Simulation summary

formula, symmetry, theory, high-frequency dielectric constant calculated with r2SCAN
hexagonal Na2OsO4, P-62m, "r2SCAN, on the structure from r2SCANh", 4.59